First-principles data

Ru(0001) bearing 1.0 terrace Br per nm², etch step *Ru + *Br → RuBr(g) (the Ru is an adatom, and takes Br from the terrace), in-plane supercell area: 1.01 nm2 | r2SCAN+rVV10 (remark: a structure isn't fully relaxed) | Ru-Br separation at the saddle point (bond formed in the reaction) 2.76 angstrom | length of the shortest of 3 scissile Ru-Br bonds in the transition-state geometry 2.57 angstrom | length of the longest of 3 scissile Ru-Br bonds in the transition-state geometry 3.78 angstrom | lower-bound estimate of the imaginary harmonic frequency at the transition state 42 cm^-1